| compound | space group | system | method | remark | result |
|---|---|---|---|---|---|
| ScPd₂Ga (112̄0) | P6₃/mmc | 10.6 Å film | DFT (r2SCAN) | - | work function 4.22 eV |
| In6PSb5 | C2/m | - | DFT (r2SCAN) | - | energy of formation -0.04 eV per atom |
| GeSi₈C₃ | Pmm2 | neutral germanium-on-carbon antisite (next to 1 C), 24-atom cell | hybrid DFT (HSE06) | - | density of states within about 0.4 eV of the Fermi level 0.042 states/eV per atom |
| WIr (110) | P4/mmm | 7.8 Å film | DFT (PBEsol) | - | density of states within about 0.2 eV of the Fermi level 0.962 states/eV per atom |
| RbLiPbCl₆ (112̄0) | P312 | 6.6 Å film | DFT (r2SCAN) | - | surface energy 0.09 J/m² |
| YGaF6 | Fm-3m | Hf substituting for Y, 1 in 8 | hybrid DFT (HSE06) | doubtful: the cell isn't fully relaxed | calculated widest gap near the Fermi level 8.641 eV; calculated gap between filled and empty levels 0.000 eV |
| Cd₃Y₃PtCu₂ | P6̄2m | - | PET-OMat-S (machine-learned potential) | - | shear modulus (Hill average) 26.95 GPa; Young's modulus (Hill average) 72.37 GPa; elastic constant C11 114.9 GPa; elastic constant C12 56.85 GPa; elastic constant C13 66.45 GPa; elastic constant C33 86.49 GPa |
| Nb₂PtPd₉ | P4/mmm | neutral platinum-on-palladium antisite (site 3 of 4), 24-atom cell | r2SCAN+SOC | - | density of states within about 0.4 eV of the Fermi level 0.497 states/eV per atom |